At the PET-OMAD-S+D3(BJ) (machine-learned potential) level, Bi2SbSe3 (P3m1, #156) ((0001) in-plane biaxial strain of +2%) shows a strain energy Es of 3.019 meV atom⁻¹ and an average in-plane stress (tensile positive) of 0.931 GPa. According to PBEsol, Sr2ScNbO6 (I4/m) (+3% uniaxial strain along [100], other dimensions held) has a strain energy Es of 8.440 meV atom⁻¹ and an applied uniaxial stress (σ > 0 for tension) of 7.186 GPa. According to MACE-MPA-0 (machine-learned potential), TiMo4Cr3N8 (P3m1) (-4.5% biaxial strain in the (0001) plane) has a strain energy Es of 88.67 meV atom⁻¹ and an average in-plane stress (tensile positive) of -35.83 GPa. At the GFN1-xTB (tight binding) level, ordered Sn0.25Ge0.375Si0.375 (Cm, #8) (uniaxial strain ε = -0.5% along [100]) shows a strain energy Es of 0.180 meV atom⁻¹ and an applied uniaxial stress (σ > 0 for tension) of -0.504 GPa. At the PET-OMat-S (machine-learned potential) level, NiPt2IrSi4 (Pm, #6) ((100) in-plane biaxial strain of +1.5%) shows a strain energy Es of 6.217 meV atom⁻¹ and an average in-plane stress (tensile positive) of 4.505 GPa. According to MACE-MPA-0 (machine-learned potential), CuAgSr4O8 (C2/m, #12) ((001) in-plane biaxial strain of -1.5%) has a strain energy Es of 4.002 meV atom⁻¹ and an average in-plane stress (tensile positive) of -3.074 GPa. At the PW91 level, ordered Sn0.5Ge0.5Te (Cm, #8) ([001]–[010] shear strain: +2.4%) shows a strain energy Es of 1.683 meV atom⁻¹ and a stress in shear of 0.735 GPa. At the PBE+D3 level, AlBNP (P-6m2, #187) ((0001) in-plane biaxial strain of -0.75%) shows a strain energy Es of 3.017 meV atom⁻¹ and an average in-plane stress (tensile positive) of -4.434 GPa. At the LDA level, Pb4SeTe3 (R-3m) (-2.4% biaxial strain in the (0001) plane) shows a strain energy Es of 8.096 meV atom⁻¹ and an average in-plane stress (tensile positive) of -1.688 GPa. At the MACE-MPA-0 (machine-learned potential) level, B2 osmium monosilicide ([110]–[001] shear strain: +3%) shows a strain energy Es of 2.421 meV atom⁻¹ and a stress in shear of 2.032 GPa. According to non-SCC DFTB (tight binding), beta-trisilicon tetranitride (P63/m, #176) (uniaxially strained by +2.25% along [0001], zero transverse strain) has a strain energy Es of 9.957 meV atom⁻¹ and an applied uniaxial stress (σ > 0 for tension) of 13.16 GPa. According to MACE-MPA-0+D3(BJ) (machine-learned potential), SnZrHf2S8 (P2/m, #10) ((001) in-plane biaxial strain of +3.6%) has a strain energy Es of 27.32 meV atom⁻¹ and an average in-plane stress (tensile positive) of 5.093 GPa. At the PET-OMat-S+D3(BJ) (machine-learned potential) level, lead zirconium oxide (PbZrO3) (Pnma, #62) (uniaxial strain ε = +2% along [010]) shows a strain energy Es of 2.779 meV atom⁻¹ and an applied uniaxial stress (σ > 0 for tension) of 3.131 GPa. According to PET-MAD-S 1.6 (machine-learned potential), lanthanum zirconium oxide pyrochlore (uniaxial strain ε = +1.5% along [001]) has a strain energy Es of 2.002 meV atom⁻¹ and an applied uniaxial stress (σ > 0 for tension) of 3.017 GPa. According to SevenNet-l3i5 (machine-learned potential), anti-Ruddlesden–Popper Ba4As2O (I4/mmm, #139) (+2.4% biaxial strain parallel to (100), zero out-of-plane strain) has a strain energy Es of 8.852 meV atom⁻¹ and an average in-plane stress (tensile positive) of 1.628 GPa. At the PET-OMat-S (machine-learned potential) level, ZnCd2Te3 (P3m1, #156) ((0001) in-plane biaxial strain of -1.2%) shows a strain energy Es of 2.232 meV atom⁻¹ and an average in-plane stress (tensile positive) of -0.869 GPa. At the r2SCAN level, ordered In0.8Ga0.2Sb (Imm2, #44) ([010]–[100] shear strain: +3.6%) shows a strain energy Es of 2.197 meV atom⁻¹ and a stress in shear of 0.582 GPa. According to PBE, MoGeSi (I4mm, #107) (uniaxial strain ε = +4.5% along [110]) has a strain energy Es of 30.15 meV atom⁻¹ and an applied uniaxial stress (σ > 0 for tension) of 14.33 GPa. According to LDA, a sheet of FePTe3 (+4% uniaxial strain in its plane, at right angles to a shortest lattice vector, other dimensions held) has a strain energy Es of 13.44 meV atom⁻¹, an in-plane uniaxial stress (+ tensile, − compressive) of 2.716 N/m and an average DOS within approximately ±0.2 eV of the Fermi level of 0.566 states/eV per atom. According to MACE-MPA-0 (machine-learned potential), Mg3SbBi (P3m1, #156) ((0001) in-plane biaxial strain of -0.8%) has a strain energy Es of 0.807 meV atom⁻¹ and an average in-plane stress (tensile positive) of -0.585 GPa. According to WC, ordered Cd0.5Zn0.5Se (P3m1, #156) (+1% biaxial strain parallel to (0001), zero out-of-plane strain) has a strain energy Es of 2.051 meV atom⁻¹ and an average in-plane stress (tensile positive) of 1.244 GPa. According to r2SCAN+D3(BJ), ordered Hf0.5Zr0.25Ti0.25S0.5Se1.5 (Cm, #8) ((100) in-plane biaxial strain of +1.5%) has a strain energy Es of 4.695 meV atom⁻¹ and an average in-plane stress (tensile positive) of 2.174 GPa. According to PBEsol, ordered CdTe0.25S0.25Se0.5 (P3m1, #156) ((0001) in-plane biaxial strain of -3%) has a strain energy Es of 13.79 meV atom⁻¹ and an average in-plane stress (tensile positive) of -2.549 GPa. At the PET-OMAD-S (machine-learned potential) level, body-centered cubic elemental rubidium (uniaxial strain ε = +3% along [001]) shows a strain energy Es of 0.346 meV atom⁻¹ and an applied uniaxial stress (σ > 0 for tension) of -0.091 GPa.